compound, symmetry, case, theory, remark, result
a free-standing (-111) film of 5 cation layers cut from monoclinic (P21/c) Hf0.5Zr0.5O2, -, "Hf and Zr in alternate planes, with 6 H2O taken up on each face per 44 Å² cell", r2SCAN+rVV10, not checked against measurements, formation energy relative to monoclinic P21/c bulk and gas-phase H2O at 0 K -263.6 meV per cation
surface reaction CH2OH_ads → CH2_ads + OH_ads at the Al/Co-terminated (110) surface of CoAl, -, -, RPBE//rev-vdW-DF2, -, E_a from the adsorbed reactant 0.12 eV
an extra Rh atom in hydrogenated amorphous silicon nitride (SiN:H) with 20% H, -, "charge +1, mean over cells", PBEsol on r2SCAN geometries, not checked against measurements; the glass is a bond-switching model; a lower path may be missing; a saddle is unconfirmed, migration barrier over 10 Å from the lowest-energy site 3.13 eV
anti-NiAs-type niobium nitride, -, r²SCAN geometry, r2SCAN with spin–orbit coupling, -, ⟨v_F⟩ 4.91 ×10⁵ m/s
SnS monolayer (SnS structure type), -, "+1% in-plane biaxial strain, relaxed starting from a polar phase", r2SCAN+rVV10, not checked against measurements, minimum Sn–S distance for 5-fold coordinated Sn 2.57 Å; distance from 5-coordinate Sn to its farthest S neighbor 3.34 Å
gaseous CoF2(NH2), -, name: amidodifluorocobalt, PBE0-D3(BJ)//ωB97X-D3(BJ), "not checked against measurements; a structure keeps a stray imaginary mode; not a one-electron transition, so may not be a spectrum's first strong band", vertical photodetachment energy of the anion 3.17 eV
cyclo[CH2CH2CH2CH2CH2CH2] adsorbed on Ir(211), -, -, rev-vdW-DF2, this method missed its lab check, "surface binding energy of the adsorbate, E_b (negative if bound) -0.83 eV; formation energy w.r.t. CH4(g) + H2(g) 2.98 eV"
splitting of adsorbed SiH into hydrogen and silicon adatoms on the NiSi(111) face with a mixed nickel and silicon termination, -, -, harmonic transition-state theory on optB88-vdW//rev-vdW-DF2, the same calculation in rev-vdW-DF2 missed its lab check on barriers, "log10(k_f/s⁻¹) at 200 °C 6.9; log10(k_f/s⁻¹) at 300 °C 8.0; log10(k_f/s⁻¹) at 400 °C 8.8; log₁₀(k_−1/s⁻¹), reverse step, per site with θ = 1 for each reacting adsorbate, T = 300 °C 5.6"
polar orthorhombic (Pca21) HfO2 with Gd on 6.25% of the cation sites and compensating vacancies on 1.56% of the O sites, -, "mechanically free, single SQS configuration Hf30Gd2O63, uniform polarization flip, spacer layers turn polar and polar layers turn into spacers", r2SCAN+rVV10, not checked against measurements; another path to the same state is lower, ferroelectric switching barrier 93.5 meV per formula unit
H-covered (000-1) surface of GaN, -, "reaction Mg(C5H5)2(g) + H* → MgC5H5* + C5H6(g) (exchange with a surface group; the molecule's C atom bonds to the surface group's H atom, and the rest of the molecule stays on the surface) at a surface N atom, fractional H surface coverage 0.75, slab supercell with 1.05 nm² surface area per side", HSE06-D3(BJ)//r2SCAN+rVV10, not checked against measurements, "E_ads before reaction (negative = bound) -1.14 eV; energy of reaction between isolated reactants and isolated products -0.17 eV; ΔE_rxn from the separated reactants to the adsorbed products, prior to desorption 0.10 eV"
"amorphous mixed oxide of indium, gallium and zinc in the atomic proportions 1:1:2", -, "In atom (bonded to 5 O; 3.77 Å from the defect) at an O vacancy (charge +2; the missing O was bonded to 1 Ga and 2 Zn; nearest metals Zn at 1.9 Å, Zn at 2.1 Å, Ga at 2.6 Å, Ga at 3.1 Å and Zn at 3.2 Å)", r2SCAN, "not checked against measurements; a learned potential made the glass; without the cell's charged background, about 0.2 eV higher per unit of positive charge; with the core hole its sign may differ", "In 1s binding energy shift in the initial-state approximation, relative to the In mean in the pristine film 0.36 eV; ΔE_B(In 1s, initial state) with respect to the same site in the defect-free cell 0.40 eV"
the aqueous cleavage of the In-O bond of In(OH)2(H2O)-OIn(OH)2(H2O) (a cluster model of In2O3) by H2O2 (keeping its O-O bond), -, "3 further explicit waters, etchant at 1 mol/L, a path on which the metal first binds the new group", r2SCAN-D4/SMD//B3LYP-D4, "this method missed its lab check; the change with temperature is unreliable; the metal has fewer neighbors than in many solids, so may react far more easily than its film; the metal may hold too few waters; ωB97M-V's barriers on metals are below measured ones; forms with a further bridge, which can be much lower, were left out", log10 of the Eyring rate constant per bond (s⁻¹) at 80 °C and 1 M etchant 6.9
gas-phase dissociative electron attachment e⁻ + SnH3(NMe2) → SnH2(NMe2) + H⁻, -, -, PBE0-D3(BJ)//ωB97X-D3(BJ), not checked against measurements, thermochemical threshold at 0 K 2.25 eV
a-InGaZnO4 at a low density of 4.75 g/cm³, -, "O atom (bonded to 1 In and 3 Ga; 3.66 Å from the defect) at an O vacancy (charge 0; the missing O was bonded to 1 In, 1 Ga and 2 Zn; nearest metals Zn at 2.1 Å, Ga at 2.2 Å, In at 2.3 Å, Zn at 2.4 Å and Zn at 3.0 Å)", r2SCAN, such values missed their lab check; a learned potential made the glass, ¹⁷O quadrupolar coupling constant C_Q 4.93 MHz; electric-field-gradient (EFG) asymmetry η 0.02
L10 TiAl(111) with one adsorbed N atom per cell, -, slab cell with in-plane area A = 111 Å^2, PBEsol + Boltzmann transport, the same calculation in r2SCAN missed its lab check on pure metals, "diffuse scattering fraction 1 - p (0 for specular scattering) 0.890; Δρ·d per surface, thick-film limit, averaged over current directions 15.80 μΩ cm nm; excess resistivity × film thickness per surface, thick-film limit, for current flow along [1-10] 12.69 μΩ cm nm; excess resistivity × film thickness per surface, thick-film limit, for current flow along [11-2] 18.90 μΩ cm nm; non-specular (diffuse) scattering cross section per defect 5.0 Å²; ρt (defective) − ρt (clean), scaled to an areal defect density of 1 nm⁻² 0.89 μΩ cm nm"
a free-standing (010) film of 8 cation layers cut from polar orthorhombic (Pca21) ZrO2, -, "polar axis c, in-plane lattice relaxed, with areas as cut, bare", HSE06 on r2SCAN+rVV10 geometries, not checked against measurements; the k-mesh can miss a band edge, "EA (bulk band edge, mean of both faces) 2.92 eV"
copper, Fm-3m, "substitutional Ru-Cl pair (both on Cu sites), 2.38 Å pair in a 108-site cell, parent sites 2.53 Å apart, 4 host atoms common to both first shells", PBEsol on rescaled r2SCAN geometries, "the same calculation in r2SCAN missed its lab check on indium's pairs in Cu and Ag; the interaction reaches far, so further shells and periodic images may matter", binding energy E_b (positive values indicate an attractive interaction) 0.021 eV
gaseous TiCl2(NH3), -, name: amminedichlorotitanium, binary-encounter-Bethe (BEB) theory on Hartree-Fock orbitals with an ωB97M-V threshold, not checked against measurements; Hartree-Fock's electronic state may differ from DFT's, total electron-impact ionization cross section Q_ion(50 eV) 12.5 Å²; total electron-impact ionization cross section Q_ion(70 eV) 13.1 Å²; total electron-impact ionization cross section Q_ion(100 eV) 12.7 Å²; total electron-impact ionization cross section Q_ion(200 eV) 10.1 Å²; total electron-impact ionization cross section Q_ion(500 eV) 5.91 Å²; total electron-impact ionization cross section Q_ion(1000 eV) 3.59 Å²
wurtzite GaN with B on 25% of the cation sites, -, "stress-free, one quasi-random Ga36B12N48 cell, single domain", HSE06, the same calculation in r2SCAN+rVV10 missed its lab check, "d33 piezoelectric coefficient 0.8 pm/V; d31 piezoelectric coefficient -0.8 pm/V; d15 piezoelectric coefficient -1.5 pm/V; d33,f (clamped film, along c) 0.34 pm/V"
Et2O adsorbed on α-cristobalite SiO2(101) with 4.9 single silanols per nm², -, "coverage 0.61 per nm², intact", HSE06-D3//r2SCAN+rVV10, the same calculation in r2SCAN+rVV10 missed its lab check, "adsorption energy, negative when adsorption is favourable -0.81 eV"
"monoclinic (P21/c) Hf0.5Zr0.5O2 with Gd on 12.5% of the cation sites, Si on 6.25% of the cation sites and compensating vacancies on 3.12% of the O sites", -, "stress-free, one quasi-random Hf13Zr13Gd4Si2O62 cell", r2SCAN+rVV10, -, effective coordination number around Gd 6.7; average length of bonds to Gd 2.299 Å; effective coordination number around Hf 6.5; average length of bonds to Hf 2.121 Å; effective coordination number around Zr 6.2; average length of bonds to Zr 2.126 Å
"one platinum atom on a free-standing, defect-free hexagonal BN monolayer", -, -, rev-vdW-DF2 on r2SCAN+rVV10 geometries, not checked against measurements, through-plane migration barrier across the sheet from the landing site 5.51 eV
Ru monomer on Co(0001) with a quarter of the first-layer atoms replaced by Pt, -, -, r2SCAN+rVV10, not checked against measurements; the added element's arrangement is assumed, lowest hopping diffusion barrier 0.552 eV
O vacancy near the amorphous Al2O3/amorphous In3GaZn2O8 interface, -, "1.7 Å into the amorphous In3GaZn2O8 from interface 2, total charge +2, reaction: H in the O vacancy + H on a nearby anion → the vacancy + H2", r2SCAN, "one path at one site in one model; may include a change elsewhere in the stack; the products have a lower arrangement; only H's modes are counted, with one too many at the saddle; not checked against measurements", "zero-point energy correction to the forward activation energy, with hydrogen -0.093 eV; ZPE correction to E_a,fwd with D in place of H -0.066 eV; zero-point vibrational energy correction to the reverse activation barrier, ordinary hydrogen (¹H) -0.018 eV; zero-point vibrational energy correction to the reverse activation barrier, deuterium isotope -0.013 eV; zero-point energy of the products minus that of the reactants, with hydrogen -0.075 eV; ZPE correction to ΔE_rxn with D in place of H -0.053 eV"